Computed values

- tetragonal Ba$_2$ZnI$_2$Cl$_4$ (space group I4/mmm): r2SCAN+rVV10 mass density 4.44 g/cm3, cohesive energy 3.68 eV/atom
- hexagonal Tl$_3$AsO$_4$ (space group P6$_3$): r2SCAN+rVV10 mass density 7.93 g/cm3, energy above the convex hull of competing phases -79 meV/atom, cohesive energy 3.89 eV/atom
- rhombohedral TlI$_3$ (space group R$\bar{3}$m): r2SCAN+rVV10 mass density 5.09 g/cm3, energy above the convex hull of competing phases 112 meV/atom, cohesive energy 1.95 eV/atom
- orthorhombic WTe$_2$Br (space group Pmmn): r2SCAN+rVV10 mass density 8.23 g/cm3, energy above the convex hull of competing phases 196 meV/atom, cohesive energy 3.78 eV/atom, DOS at E$_F$ 0.55 per eV per atom
- rhombohedral Bi$_2$ZnTiO$_6$ (space group R3): DFT (r2SCAN) mass density 8.15 g/cm3, energy above the convex hull of competing phases 31 meV/atom, cohesive energy 4.74 eV/atom
- tetragonal Nb$_2$Tc$_3$Fe (space group P4/mmm): DFT (r2SCAN) mass density 9.77 g/cm3, cohesive energy 6.23 eV/atom, DOS at E$_F$ 0.762 per eV per atom
- rhombohedral Ti$_2$NCl$_2$ (space group R$\bar{3}$m): rev-vdW-DF2 mass density 3.96 g/cm3, energy above the convex hull of competing phases -40 meV/atom, DOS at E$_F$ 0.32 per eV per atom
- triclinic TlC$_2$O$_2$ (space group P$\bar{1}$): r2SCAN+rVV10 mass density 5.73 g/cm3, cohesive energy 5.36 eV/atom
- Nb3Te2 (space group I4/mmm): r2SCAN+rVV10 mass density 7.86 g/cm3, energy above the convex hull of competing phases -1 meV/atom, cohesive energy 5.48 eV/atom, DOS at E$_F$ 0.51 per eV per atom
- rhombohedral BiScF$_6$ (space group R$\bar{3}$): DFT (r2SCAN) mass density 4.35 g/cm3, energy above the convex hull of competing phases 60 meV/atom, cohesive energy 4.82 eV/atom
- orthorhombic K$_2$GeAs$_2$ (space group Ibam): r2SCAN+rVV10 mass density 3.31 g/cm3, energy above the convex hull of competing phases -25 meV/atom, cohesive energy 2.92 eV/atom
- KPb3 (space group Pm-3m): DFT (r2SCAN) mass density 8.61 g/cm3, energy above the convex hull of competing phases 103 meV/atom, cohesive energy 2.45 eV/atom, DOS at E$_F$ 0.75 per eV per atom
- Li4Hg3Sn (space group Im-3m): DFT (r2SCAN) mass density 8.46 g/cm3, energy above the convex hull of competing phases 11 meV/atom, cohesive energy 1.73 eV/atom, DOS at E$_F$ 0.30 per eV per atom
- RbAsO2 (space group I-4): DFT (r2SCAN) mass density 3.79 g/cm3, energy above the convex hull of competing phases 22 meV/atom, cohesive energy 3.95 eV/atom
- tetragonal SrBe$_2$Ge$_2$ (space group P4/nmm): DFT (r2SCAN) mass density 4.88 g/cm3, energy above the convex hull of competing phases 59 meV/atom, cohesive energy 3.71 eV/atom, DOS at E$_F$ 0.15 per eV per atom
- tetragonal NaZnP (space group P4/nmm): DFT (PBEsol) mass density 3.60 g/cm3